Task: estimate the r2SCAN+rVV10 result for copper aluminum phosphide (Cu3AlP2) (#25).
Answer: crystallographic density Dx 5.05 g/cm³, E_hull (compound itself excluded from the hull) 34 meV atom⁻¹, cohesive energy Ec 4.14 eV/atom and electronic DOS g(EF) 0.20 per eV per atom

Task: estimate the r2SCAN meta-GGA result for SiO2 (#61).
Answer: crystallographic density Dx 4.14 g/cm³, E_hull (compound itself excluded from the hull) 201 meV atom⁻¹ and cohesive energy Ec 6.27 eV/atom
Measurements on SiO2 (amorphous, fused quartz) find a density of 2200 kg/m³ (298 K). Measurements on SiO2 (phase not stated) find a cohesive energy of 1864.9 kJ/mol, or 6.4428 eV per atom (standard enthalpy of atomization).

Q: What does r2SCAN+rVV10 give for strontium magnesium oxide (SrMg2O3) (#59)?
A: The crystallographic density Dx is 4.07 g/cm³, the E_hull (compound itself excluded from the hull) is 76 meV atom⁻¹ and the cohesive energy Ec is 5.31 eV/atom.

Q: What does r2SCAN+rVV10 give for LiSrCuSnSe4 (I-4)?
A: The crystallographic density Dx is 4.95 g/cm³, the E_hull (compound itself excluded from the hull) is 45 meV atom⁻¹ and the cohesive energy Ec is 3.79 eV/atom.

Task: estimate the r2SCAN meta-GGA result for aluminum zirconium nitride (AlZr3N5) (#187).
Answer: crystallographic density Dx 5.17 g/cm³, E_hull (compound itself excluded from the hull) 299 meV atom⁻¹ and cohesive energy Ec 6.42 eV/atom

Task: estimate the r2SCAN meta-GGA result for LiMg2CoFeS5 (#1).
Answer: crystallographic density Dx 2.66 g/cm³, E_hull (compound itself excluded from the hull) 60 meV atom⁻¹ and cohesive energy Ec 4.01 eV/atom

Q: What does r2SCAN meta-GGA give for calcium lutetium cobalt carbide (CaLuCo2C2) (#115)?
A: The crystallographic density Dx is 6.50 g/cm³, the E_hull (compound itself excluded from the hull) is 103 meV atom⁻¹, the cohesive energy Ec is 5.36 eV/atom and the electronic DOS g(EF) is 0.52 per eV per atom.

Q: What does r2SCAN meta-GGA give for hafnium niobium carbide (HfNb2C3) (#186) (spin-unpolarized)?
A: The crystallographic density Dx is 9.54 g/cm³, the cohesive energy Ec is 7.82 eV/atom and the electronic DOS g(EF) is 0.129 per eV per atom.

Q: What does r2SCAN meta-GGA give for Fe3Si5 (P-4n2)?
A: The crystallographic density Dx is 5.49 g/cm³, the cohesive energy Ec is 4.80 eV/atom and the electronic DOS g(EF) is 0.272 per eV per atom.

Q: What does r2SCAN meta-GGA give for Ca2Y2MnFeZr2O12 (#9)?
A: The crystallographic density Dx is 5.11 g/cm³, the E_hull (compound itself excluded from the hull) is 48 meV atom⁻¹ and the cohesive energy Ec is 6.50 eV/atom.

Task: estimate the r2SCAN+rVV10 result for NbO(SeO3)F (P1).
Answer: crystallographic density Dx 4.34 g/cm³, E_hull (compound itself excluded from the hull) -7 meV atom⁻¹ and cohesive energy Ec 5.21 eV/atom

Q: What does r2SCAN+rVV10 give for chromium tin sulfide (Cr2Sn2S5) (#2)?
A: The crystallographic density Dx is 4.35 g/cm³, the E_hull (compound itself excluded from the hull) is 57 meV atom⁻¹, the cohesive energy Ec is 4.08 eV/atom and the electronic DOS g(EF) is 0.07 per eV per atom.

Task: estimate the r2SCAN meta-GGA result for BaAl2Ge (C2/m).
Answer: crystallographic density Dx 4.31 g/cm³, E_hull (compound itself excluded from the hull) 49 meV atom⁻¹, cohesive energy Ec 3.68 eV/atom and electronic DOS g(EF) 0.43 per eV per atom

Q: What does r2SCAN meta-GGA give for calcium vanadium molybdenum nitride (Ca2VMoN4) (#194)?
A: The crystallographic density Dx is 5.32 g/cm³, the E_hull (compound itself excluded from the hull) is 102 meV atom⁻¹, the cohesive energy Ec is 5.34 eV/atom and the electronic DOS g(EF) is 0.05 per eV per atom.

Task: estimate the r2SCAN meta-GGA result for gold aluminum tungsten oxide (AuAlWO6) (#12).
Answer: crystallographic density Dx 7.52 g/cm³, E_hull (compound itself excluded from the hull) 11 meV atom⁻¹ and cohesive energy Ec 5.53 eV/atom

Q: What does r2SCAN meta-GGA give for Be2AlGe2N5 (#4)?
A: The crystallographic density Dx is 4.54 g/cm³ and the cohesive energy Ec is 5.16 eV/atom.